Compound  Space group  System  Functional  Total magnetic moment per 1-atom cell at 0% shear strain [μB]  Total magnetic moment per 1-atom cell at 1.4% shear strain [μB]  Total magnetic moment per 1-atom cell at 3.5% shear strain [μB]  Total magnetic moment per 1-atom cell at 7% shear strain [μB]  Total magnetic moment per 1-atom cell at 10.5% shear strain [μB]  Total magnetic moment per 1-atom cell at 12.2% shear strain [μB]
Co (cobalt metal)  Fm-3m, #225  fully relaxed (111)[1-10] shear deformation  DFT (PBEsol)  1.61  1.61  1.61  1.62  1.62  1.63